Computed values

compound  space group  case  theory  calculated HOMO-LUMO energy gap ΔEHL [eV]
rhombohedral CdZnSeTe  R3m  zinc-site aluminum, 25% Al  PBE+rVV10L  0.000
trigonal GeSi2  P3m1  neutral silicon vacancy (site 3 of 8), 48-atom cell  DFT-LDA  0.000